{"formula": "MgNi₂In₂", "sg": "No. 59", "xc": "r²SCAN", "rigidity modulus [GPa]": 42.8, "Young's modulus (Y) [GPa]": 112, "Poisson ratio": 0.30, "mass per unit volume [g/cc]": 7.16, "bulk modulus B [GPa]": 94.2, "A^U": 0.16}